Computed values

Compound; Space group; observed; Method; Result
fluorite-type Al2Pt; Fm-3m; density = 7.963 g/cm³ (X-ray); r²SCAN; "density 8.04 g/cm³; energy above competing phases -30 meV/atom; cohesive energy 5.25 eV/atom; states at Fermi level 0.38 per eV per atom"
monoclinic LiNaCsSb; P2_1/m; -; r²SCAN+rVV10; "density 3.45 g/cm³; energy above competing phases 16 meV/atom; cohesive energy 2.20 eV/atom"
hexagonal Ta2CS; P6_3/mmc; -; r²SCAN; "density 12.34 g/cm³; energy above competing phases 127 meV/atom; cohesive energy 7.43 eV/atom; states at Fermi level 0.40 per eV per atom"
monoclinic Ti23RhO48; Cm; -; r²SCAN+U; "density 3.79 g/cm³; energy above competing phases 26 meV/atom"